ReRu₃ (P6₃/mmc) | G₀W₀@r2SCAN | hot-electron lifetime at 2 eV (G0W0): 9.0 fs | inelastic mean free path of electrons at 2 eV from one-shot GW: 3.04 nm | inelastic mean free path of electrons at 5 eV from one-shot GW: 1.8 nm | G0W0 hole lifetime at 2 eV: 8.3 fs | hot-hole inelastic mean free path λh at 2 eV from one-shot GW: 2.8 nm
Ir2Si3 (P63/mmc) | G₀W₀@r2SCAN | hot-electron lifetime at 2 eV (G0W0): 10.7 fs | inelastic mean free path of electrons at 2 eV from one-shot GW: 8.1 nm | inelastic mean free path of electrons at 5 eV from one-shot GW: 1.91 nm | G0W0 hole lifetime at 2 eV: 10.4 fs | hot-hole inelastic mean free path λh at 2 eV from one-shot GW: 2.6 nm
Hf₂Au (I4/mmm) | G₀W₀@r2SCAN | hot-electron lifetime at 2 eV (G0W0): 7.2 fs | inelastic mean free path of electrons at 2 eV from one-shot GW: 2.6 nm | inelastic mean free path of electrons at 5 eV from one-shot GW: 0.6 nm | G0W0 hole lifetime at 2 eV: 3.9 fs | hot-hole inelastic mean free path λh at 2 eV from one-shot GW: 1.5 nm
L12 Cu3Au (Pm-3m) | G₀W₀@r2SCAN | hot-electron lifetime at 2 eV (G0W0): 14.0 fs | inelastic mean free path of electrons at 2 eV from one-shot GW: 19.8 nm | inelastic mean free path of electrons at 5 eV from one-shot GW: 3.4 nm | G0W0 hole lifetime at 2 eV: 20.7 fs | hot-hole inelastic mean free path λh at 2 eV from one-shot GW: 4.0 nm
Ta₄GaC₃ (P6₃/mmc) | G₀W₀@r2SCAN | hot-electron lifetime at 2 eV (G0W0): 9.7 fs | inelastic mean free path of electrons at 2 eV from one-shot GW: 4.0 nm | inelastic mean free path of electrons at 5 eV from one-shot GW: 0.8 nm | G0W0 hole lifetime at 2 eV: 13.3 fs | hot-hole inelastic mean free path λh at 2 eV from one-shot GW: 5.4 nm
V₅Si₃ (I4/mcm) | G₀W₀@r2SCAN | hot-electron lifetime at 2 eV (G0W0): 4.8 fs | inelastic mean free path of electrons at 2 eV from one-shot GW: 0.8 nm | inelastic mean free path of electrons at 5 eV from one-shot GW: 0.3 nm | G0W0 hole lifetime at 2 eV: 4.7 fs | hot-hole inelastic mean free path λh at 2 eV from one-shot GW: 0.7 nm
Co₃Ga₂Ge (Cmmm) | G₀W₀@r2SCAN | hot-electron lifetime at 2 eV (G0W0): 8.2 fs | inelastic mean free path of electrons at 2 eV from one-shot GW: 5.0 nm | inelastic mean free path of electrons at 5 eV from one-shot GW: 2.4 nm | G0W0 hole lifetime at 2 eV: 4.3 fs | hot-hole inelastic mean free path λh at 2 eV from one-shot GW: 0.8 nm
β′-NbRu, start: r²SCAN | G₀W₀@r2SCAN | hot-electron lifetime at 2 eV (G0W0): 3.3 fs | inelastic mean free path of electrons at 2 eV from one-shot GW: 2.1 nm | G0W0 hole lifetime at 2 eV: 10.6 fs | hot-hole inelastic mean free path λh at 2 eV from one-shot GW: 5.7 nm | inelastic mean free path of electrons at 5 eV from one-shot GW: 1.1 nm
Pd₄Cu₃Al₂ (P3̄m1) | G₀W₀@r2SCAN | hot-electron lifetime at 2 eV (G0W0): 10.3 fs | inelastic mean free path of electrons at 2 eV from one-shot GW: 12.6 nm | inelastic mean free path of electrons at 5 eV from one-shot GW: 2.19 nm | G0W0 hole lifetime at 2 eV: 18.9 fs | hot-hole inelastic mean free path λh at 2 eV from one-shot GW: 1.7 nm
MgNb₃N₄ (Cmmm) | G₀W₀@r2SCAN | hot-electron lifetime at 2 eV (G0W0): 3.8 fs | inelastic mean free path of electrons at 2 eV from one-shot GW: 1.7 nm | inelastic mean free path of electrons at 5 eV from one-shot GW: 0.76 nm | G0W0 hole lifetime at 2 eV: 5.0 fs | hot-hole inelastic mean free path λh at 2 eV from one-shot GW: 4.1 nm
A15 Mo₃Pt | G₀W₀@r2SCAN | hot-electron lifetime at 2 eV (G0W0): 7.0 fs | inelastic mean free path of electrons at 2 eV from one-shot GW: 2.6 nm | inelastic mean free path of electrons at 5 eV from one-shot GW: 1.0 nm | G0W0 hole lifetime at 2 eV: 6.1 fs | hot-hole inelastic mean free path λh at 2 eV from one-shot GW: 2.0 nm
ScZrBi (I4/mmm) | G₀W₀@r2SCAN | hot-electron lifetime at 2 eV (G0W0): 3.8 fs | inelastic mean free path of electrons at 2 eV from one-shot GW: 0.9 nm | inelastic mean free path of electrons at 5 eV from one-shot GW: 0.5 nm | G0W0 hole lifetime at 2 eV: 4.5 fs | hot-hole inelastic mean free path λh at 2 eV from one-shot GW: 1.4 nm
HfNiAu (Pnma), start: r²SCAN | G₀W₀@r2SCAN | hot-electron lifetime at 2 eV (G0W0): 6.7 fs | inelastic mean free path of electrons at 2 eV from one-shot GW: 1.7 nm | G0W0 hole lifetime at 2 eV: 5.6 fs | hot-hole inelastic mean free path λh at 2 eV from one-shot GW: 0.6 nm | inelastic mean free path of electrons at 5 eV from one-shot GW: 0.5 nm
LiAg₂Al (Fm3̄m) | G₀W₀@r2SCAN | hot-electron lifetime at 2 eV (G0W0): 11.0 fs | inelastic mean free path of electrons at 2 eV from one-shot GW: 12.5 nm | inelastic mean free path of electrons at 5 eV from one-shot GW: 3.23 nm | G0W0 hole lifetime at 2 eV: 8.5 fs | hot-hole inelastic mean free path λh at 2 eV from one-shot GW: 9.0 nm
Ti₂GaSi₃ (Amm2) | G₀W₀@r2SCAN | hot-electron lifetime at 2 eV (G0W0): 9.8 fs | inelastic mean free path of electrons at 2 eV from one-shot GW: 2.62 nm | inelastic mean free path of electrons at 5 eV from one-shot GW: 0.9 nm | G0W0 hole lifetime at 2 eV: 9.0 fs | hot-hole inelastic mean free path λh at 2 eV from one-shot GW: 4.6 nm
Bi3Sb2Te2 (C2/m) | G₀W₀@r2SCAN | hot-electron lifetime at 2 eV (G0W0): 12.2 fs | inelastic mean free path of electrons at 2 eV from one-shot GW: 7.8 nm | inelastic mean free path of electrons at 5 eV from one-shot GW: 1.37 nm | G0W0 hole lifetime at 2 eV: 5.4 fs | hot-hole inelastic mean free path λh at 2 eV from one-shot GW: 3.1 nm